Calculated properties

Compound & Space group & Case & Method & Result & measured \\
\hline
In3AsS3 & Amm2 & - & DFT-r2SCAN & density 4.34 g cm⁻³; E_compound − E_competing phases 55 meV/atom; atomisation energy per atom 3.31 eV/atom & - \\
OsO2Cl & P4/mmm & - & DFT-PBEsol & density 6.33 g cm⁻³; D(EF) 0.40 per eV per atom & - \\
Ta2CS & P63/mmc & - & DFT-r2SCAN & density 12.35 g cm⁻³; E_compound − E_competing phases 120 meV/atom; atomisation energy per atom 7.43 eV/atom; D(EF) 0.40 per eV per atom & - \\
CaMnPtGe2 & P4/nmm & - & DFT-r2SCAN & density 7.56 g cm⁻³; E_compound − E_competing phases 25 meV/atom; atomisation energy per atom 4.42 eV/atom; D(EF) 0.36 per eV per atom & - \\
PtBeSi & F-43m & - & DFT-r2SCAN & density 8.99 g cm⁻³; E_compound − E_competing phases 58 meV/atom; atomisation energy per atom 5.23 eV/atom; D(EF) 0.37 per eV per atom & - \\
CaPbTi2O6 & R3 & - & r²SCAN+rVV10 & density 6.18 g cm⁻³; E_compound − E_competing phases 28 meV/atom; atomisation energy per atom 6.25 eV/atom & - \\
LaH & Fm-3m & - & DFT-PBEsol & density 6.72 g cm⁻³; D(EF) 0.42 per eV per atom & - \\
L21 ScCu2Ga & - & - & DFT-r2SCAN & density 6.97 g cm⁻³; E_compound − E_competing phases 21 meV/atom; atomisation energy per atom 4.06 eV/atom; D(EF) 0.32 per eV per atom & - \\
LiSbO3 & R3c & - & DFT-r2SCAN & density 5.74 g cm⁻³; E_compound − E_competing phases 20 meV/atom; atomisation energy per atom 4.36 eV/atom & - \\
Ca3CuH8 & P4/mmm & - & DFT-r2SCAN & density 2.58 g cm⁻³; E_compound − E_competing phases 26 meV/atom; atomisation energy per atom 2.88 eV/atom; D(EF) 0.09 per eV per atom & - \\
alpha-CaAlF5 & C2/c & - & DFT-r2SCAN & density 2.95 g cm⁻³; E_compound − E_competing phases 5 meV/atom; atomisation energy per atom 5.46 eV/atom & - \\
O3-NaScO2 & R-3m & - & DFT-PBEsol & density 3.59 g cm⁻³ & - \\
BiCdO2I & Cmcm & - & r²SCAN+D4 & density 7.66 g cm⁻³ & - \\
In2ZrBr3Cl3 & Cm & - & r²SCAN+rVV10 & density 4.20 g cm⁻³; atomisation energy per atom 3.66 eV/atom & - \\
Na2TlAgF6 & R3 & - & DFT-r2SCAN & density 5.33 g cm⁻³; E_compound − E_competing phases 11 meV/atom; atomisation energy per atom 3.48 eV/atom & - \\
LaRhSi & P4/nmm & - & DFT-r2SCAN & density 6.77 g cm⁻³; E_compound − E_competing phases 51 meV/atom; atomisation energy per atom 5.68 eV/atom; D(EF) 0.16 per eV per atom & - \\
MgRh2 & Fd-3m & - & DFT-r2SCAN & density 8.06 g cm⁻³; E_compound − E_competing phases 82 meV/atom; atomisation energy per atom 4.45 eV/atom; D(EF) 0.94 per eV per atom & - \\
CsAu(IO3)4 & C2 & - & DFT-r2SCAN & density 5.31 g cm⁻³; E_compound − E_competing phases 9 meV/atom; atomisation energy per atom 2.85 eV/atom & - \\
Sn4Sb5Te3 & Cm & no spin & r²SCAN+rVV10 & density 6.46 g cm⁻³; atomisation energy per atom 3.07 eV/atom; D(EF) 0.258 per eV per atom & - \\
KSr2Cu2Br2 & P-6m2 & - & DFT-r2SCAN & density 4.06 g cm⁻³; atomisation energy per atom 3.25 eV/atom; D(EF) 0.29 per eV per atom & - \\
Tl3BO3 & P63/m & - & r²SCAN+rVV10 & density 8.26 g cm⁻³; E_compound − E_competing phases -38 meV/atom; atomisation energy per atom 4.59 eV/atom & - \\
Li2Pt3B & P4332 & - & DFT-r2SCAN & density 12.95 g cm⁻³; E_compound − E_competing phases -2 meV/atom; atomisation energy per atom 4.99 eV/atom; D(EF) 0.31 per eV per atom & - \\
PbCu2Te3 & P21/m & - & rev-vdW-DF2 & density 7.51 g cm⁻³; E_compound − E_competing phases 43 meV/atom; D(EF) 0.42 per eV per atom & - \\
V2CP MAX phase & - & - & DFT-r2SCAN & density 5.46 g cm⁻³; E_compound − E_competing phases -21 meV/atom; atomisation energy per atom 5.87 eV/atom; D(EF) 0.41 per eV per atom & density 5.38 g/cm³ \\